trigonal WSi<sub>2</sub>C<sub>3</sub> (space group P3m1, #156), H<sub>i</sub> (q = 0) center, supercell of 24 atoms
functional: GGA-PBEsol
density of states within about 0.4 eV of the Fermi level: 0.283 states/eV per atom

monoclinic MgLa<sub>2</sub>Y(100) surface (space group C2/m, #12), 13.1 Å thick
functional: GGA-PBEsol
surface energy: 0.9 J/m2

SrPt3Si2 (space group P6/mmm), In substituting for Si, 1 in 12
functional: HSE
substitution energy: 0.3 eV

hexagonal Hf<sub>6</sub>AlAs<sub>2</sub>(10-10) surface (space group P-62m, #189), 18.8 Å thick
functional: TM
density of states within about 0.2 eV of the Fermi level: 0.679 states/eV per atom